* CdF₂(111) surface, reaction Cd* + F* + SiI4(g) → CdI* + SiFI3(g) at a top Cd atom (originally bonded to 7 F), surface area of 1.50 nm² per cell: r2SCAN+rVV10 (remark: not checked against measurements) reaction energy of ligand uptake -1.79 eV
* wurtzite AlN, complex formed by Zr substituting for Al and Ca substituting for Al, charge -1, spin 1/2, about Cs symmetry, nucleus: Zr with 5 N at 2.07 to 2.73 Å, part of the defect and with the most spin: HSE (remark: hardly checked against measurements for such a metal; much of the isotropic part may be the PAW potential's error; the isotropic part is numerically unsure by about 3 MHz; the orbital term is left out, and may be large; the isotropic part lacks core polarization) isotropic hyperfine parameter a for zirconium-91 42.5 MHz
* prereaction complex for the ligand exchange MoBr₄(g) + SiH₂I₂(g) → MoBr₃I(g) + SiH₂BrI(g), multiplicity = 3: ωB97X-D3(BJ) entropy with respect to the infinitely separated reactants (298 K, 1 bar) -159.7 J/(mol K), Hirshfeld fragment charge (first reactant) -0.16 e, α minus β electron population on the first reactant's atoms 1.97
* GaAlSb2 (P-4m2), Si on Al's site, an ordered alloy: HSE06 + a hydrogenic model with r2SCAN's band mass (remark: spin-orbit coupling matters here, and is left out; not converged with the cell's size; this method missed its lab check) (0/+1) defect level above the top of the valence band 1.08 eV, (0/+1) defect level below the bottom of the conduction band 0.01 eV
* monoclinic (P21/c) ZrO2 with Ba on 3.12% of the cation sites and Nb on 6.25% of the cation sites, stress-free, one quasi-random Zr29Nb2BaO64 cell: r2SCAN+rVV10 (remark: not checked against measurements) energy difference from the polar Pca2_1 phase, E − E(Pca2_1) -26.7 meV per formula unit
* clean Rh(100) surface after uptake of 10.5 I atoms/nm², surface area of 1.15 nm² per cell: RPBE//r2SCAN+rVV10 (remark: a rebuilt layer, which a real surface needn't reach; r2SCAN+rVV10 missed its lab check on level shifts; r2SCAN+rVV10's magnetism here may be an artefact) electronic work function 5.38 eV, Δφ vs. the unmodified surface 0.45 eV
* Mo2C (Pbcn), Be migration by the vacancy mechanism, on Mo's site, paired with a vacancy of Mo, axes a < c < b: RPBE on r2SCAN geometries (remark: not checked against measurements) binding energy of the solute–vacancy pair (positive values mean binding) 0.28 eV
* reaction Cu(CH₃NC(CH₂)NCH₃)* → Cu* + CH₃NC(CH₂)NCH₃* on Al/Cu-terminated θ-CuAl₂(101): optB88-vdW//rev-vdW-DF2 (remark: this method puts whole depositions too far uphill) energy change of the surface reaction, each species adsorbed on its own -0.04 eV
* rhombohedral Bi2Se3 (R-3m), Mn on Bi's site: r2SCAN+rVV10 Bader charge of the Mn atom in charge state +1 1.19 e, Bader charge of the Mn atom in charge state 0 1.20 e, Bader charge of the Mn atom in charge state -1 1.16 e
* fluorite CaF₂, Pd substituting for Ca: HSE (remark: this charge state isn't settled) nearest-neighbour Pd–F distance, charge state -1 2.31 Å, off-center displacement of Pd (charge state -1) 0.00 Å, nearest-neighbour Pd–F distance, charge state -2 2.49 Å, off-center displacement of Pd (charge state -2) 0.76 Å, nearest-neighbour Pd–F distance, charge state -3 2.56 Å, off-center displacement of Pd (charge state -3) 1.18 Å
* antipolar orthorhombic (Pbca) ZrO2 with La on 6.25% of the cation sites and Nb on 6.25% of the cation sites, clamped to the polar phase's (001) plane at 0% biaxial strain, in its own lowest orientation, one quasi-random Zr28La2Nb2O64 cell: r2SCAN+rVV10 (remark: not checked against measurements) smallest pseudocubic lattice constant 5.067 Å, bpc (apc ≤ bpc ≤ cpc) 5.097 Å, length of the longest pseudocubic cell edge 5.293 Å
* hydroxylated α-Al₂O₃(0001) surface with 15.3 nm⁻² of bridging OH, reaction O-H* + GeCl4 → O-GeCl3* + HCl (first ligand exchange), in-plane supercell area of 1.37 nm²: HSE06-D3(BJ)//r2SCAN+rVV10 (remark: not checked against measurements) initial-state adsorption energy ΔE_ads (negative if energetically favourable) -0.62 eV, E(separated products) − E(separated reactants) -0.06 eV, energy of the separated products relative to the separated reactants for the best site identified -0.38 eV
* zinc-blende GaP (F-43m), Mg on Ga's site next to a vacancy of P, charge +2, atom: Mg with 3 P at 2.41 Å, part of the defect: r²SCAN Mg Bader charge q (ground state) 1.52 e
* vacant Si site near the interface of SiO₂ on 4H-SiC(11̄00), in 4H-SiC, 5.6 Å from interface 2, site coordinated by 4 C: HSE (remark: one site in one model; this method missed its lab check) (-2/-3) charge transition level above the VBM of amorphous SiO₂ 5.33 eV, conduction band minimum of amorphous SiO₂ minus the (-2/-3) charge transition level 2.14 eV
* TiO₂(001) (anatase, hydroxylated, terminal OH at 4.7 nm⁻²), C atom (in C11H19O2Ti; bonded to 3 C and Ti; one of 5 alike) of the adsorbed product of the step O-Ti(C5Me5)(OMe)2* + H2O → O-Ti(C5Me5)(OH)(OMe)* + MeOH (earlier: Ti(C5Me5)(OMe)3 binds at O-H and loses OMe as MeOH), surface coverage 0.78 nm⁻²: r2SCAN ΔSCF on r2SCAN+rVV10 geometries (remark: its lab check passed, but had no case like this; the real surface's full reconstruction is left out; the product may have lower forms) C 1s core-level binding energy (CLBE, from the surface's pre-adsorption vacuum level, aligned to one measured peak) 290.35 eV
* CH₃CH₂C* → CH₃CHC* + H* on the Si/Ti-terminated C54-TiSi₂(131) surface (lattice parameters a < b < c): optB88-vdW//rev-vdW-DF2 (remark: not checked against measurements) energy change of the surface reaction, each species adsorbed on its own 0.22 eV
* NH₂/NH-terminated β-Si₃N₄(0001) with 6.0 NH₂ nm⁻² and 6.0 NH nm⁻², O atom (in C6H14O3V; bonded to C and V; accepting an H bond from N; one of 2 alike) of the adsorbed product of the step N-H* + VO(OiPr)3 → N-VO(OiPr)2* + iPrOH, surface coverage 0.67 nm⁻²: PBEsol ΔSCF on r2SCAN+rVV10 geometries (remark: its lab check passed, but had no case like this; the product may have lower forms) O 1s core-level binding energy (CLBE, from the surface's pre-adsorption vacuum level, aligned to one measured peak) 535.64 eV
* β-Ga₂O₃ (No. 12), complex formed by Li in an interstitial position and Li substituting for Ga, charge 0, spin 1/2, on the Ga site with 4 O at a mean 1.84 Å, about C1 symmetry, nucleus: O with 2 Ga at 1.88 to 2.00 Å and 1 Li at 1.90 Å, with the most spin: r2SCAN on HSE06 geometries (remark: a lower, rearranged state exists; in a test radical the isotropic part was over 25% off the all-electron value) isotropic ¹⁷O HFCC -105 MHz, electron–nuclear dipolar coupling constant T for ¹⁷O (A∥ = A_iso + 2T) -111 MHz
* indium zinc oxide (amorphous, 1 In per 1 Zn), O atom (bonded to 2 In and 2 Zn at 1.94 to 2.17 Å), defect-free quenched configuration #6: r²SCAN (remark: such values missed their lab check; a learned potential made the glass) ¹⁷O NMR quadrupolar coupling parameter C_Q 3.19 MHz, quadrupolar asymmetry 0.75
* gas-phase ligand-exchange reaction AlHCl₂ + SiH₄ → AlH₂Cl + SiH₃Cl: transition-state theory with Eckart tunneling on PW6B95-D3(BJ)//ωB97X-D3(BJ) (remark: not checked against measurements) log10 k at 100 °C (high-pressure limit, k in cm³ molecule⁻¹ s⁻¹) -23.1, log10 k at 200 °C (high-pressure limit, k in cm³ molecule⁻¹ s⁻¹) -21.0, log10 k at 300 °C (high-pressure limit, k in cm³ molecule⁻¹ s⁻¹) -19.5, log10 k at 400 °C (high-pressure limit, k in cm³ molecule⁻¹ s⁻¹) -18.5
* a-InGaZnO (In:Ga:Zn = 1:2:1), O atom (bonded to 3 Ga and 1 Zn; 3.06 Å from the defect) at an O vacancy (charge +2; the missing O was bonded to 2 Ga and 1 Zn; nearest metals Ga at 2.5 Å, Zn at 2.7 Å, Ga at 2.7 Å, Ga at 2.9 Å and Ga at 3.1 Å): LAK on r2SCAN geometries (remark: such values missed their lab check; a learned potential made the glass) ¹⁷O NMR quadrupolar coupling parameter C_Q 3.00 MHz
* Nb₄N₃ (No. 139), Ni substituting for N, most stable of the symmetry-inequivalent sites, chemical-potential limits from the pure elements or the onset of spontaneous vacancies, other compounds neglected: r²SCAN (remark: not checked against measurements) solution energy of Ni under Nb-rich conditions, relative to bulk Ni 2.49 eV, solution energy of Ni under N-rich conditions, relative to bulk Ni 4.67 eV
* SiO₂(101) (α-cristobalite, 4.9 single silanols/nm²), band of the bend of CH bonded to two C and Ru (mixed with the C-C stretch of CH bonded to two C and Ru; the 3rd highest in wavenumber of 6 such; 2 modes per cell) at the reacting site before the step O-Ru(C5H5)(CO)2* + H2O → O-Ru(OH)(CO)2* + CpH (earlier: RuCpEt(CO)2 binds at O-H and loses Et as C2H6), in-plane cell area of 1.6 nm²: r2SCAN+rVV10 (remark: such values missed their lab check in r2SCAN+rVV10) lower end of the band's harmonic frequency range 1073 cm⁻¹, ω_harm (highest mode of the band) 1081 cm⁻¹
* Ru substituting for Sc at the coincidence interface of Al₃Sc(111) with two sheets of graphene, solute on the Sc site of highest compression, interfacial coverage 1 atom / 0.87 nm², surface cells matched 3:16, rotation 30°, graphene strained 1.8% and 1.8%: r2SCAN+rVV10 (remark: not checked against measurements; an idealized interface, with no sites tried inside the graphene) segregation energy E_seg (zero: solute substituting in bulk Al₃Sc, negative: bound) -0.78 eV